disordered RuO2 layer on Ru(0001), with 3.8 OH per nm² (a model of ruthenium's native oxide), reaction O-H* + Ru(chd)(CO)3 → O-Ru(CO)3(chd·H)* (Ru(chd)(CO)3 = tricarbonyl(1,3-cyclohexadiene)ruthenium), 1.57 nm² cell; RPBE//r²SCAN+rVV10 (remark: r2SCAN+rVV10 missed its lab check on barriers; its electronic state is in doubt; one patch of a glass that a learned potential made; other bonds change too); transition-state energy (relative to the separated reactants) 2.27 eV; largest barrier from a minimum on the path itself 1.63 eV
clean (0001) facet of Ru, reaction Hf(NMe2)4 → Hf(NMe2)3* + NMe2* (Hf(NMe2)4 = tetrakis(dimethylamido)hafnium) at a full inhibitor layer of CF3C2H4SH (bound by CF3C2H4SH → C3H4SF3* + ½ H2; 5.7 per nm²), less one molecule per cell,, 1.57 nm² slab cell, gas phase at 10 Pa; transition-state theory on rev-vdW-DF2//r²SCAN+rVV10 (remark: not checked against measurements; a surface atom is drawn up, over an unknown barrier; from a constrained structure, not a true saddle; the final products' energy is unknown; the reference layer relaxed to a lower form; with estimated vibrations); log10 of the net rate per site in s⁻¹, ignoring competing reactions (150 °C) -81.4; log10 of the net rate per site in s⁻¹, ignoring competing reactions (250 °C) -67.1; log10 of the net rate per site in s⁻¹, ignoring competing reactions (350 °C) -57.4
bare W(110), H2O adsorbed on a full inhibitor layer of pyrrole (bound by pyrrole → C4H4N* + ½ H2; 4.7 per nm²), 1.48 nm² cell; optB88-vdW//r²SCAN+rVV10 (remark: r2SCAN+rVV10 missed its lab check on layers' densities and losses); molecular adsorption energy (negative if bound) -0.47 eV
a-SiO2 (4.1 OH/nm²), reaction [C7H5O2]* + Ru(EtCp)2 → EtCp* + [C7H5O2]Ru(EtCp) (Ru(EtCp)2 = bis(ethylcyclopentadienyl)ruthenium) at a full inhibitor layer of benzoic acid (bound by PhCOOH + OH* → C7H5O2* + H2O; 3.4 per nm²), less one molecule per cell,, 1.45 nm² supercell; rev-vdW-DF2//r²SCAN+rVV10 (remark: not checked against measurements; one patch of a glass that a learned potential made; the slab has a lower form); reaction energy (from the separated reactants to the separated products) 2.83 eV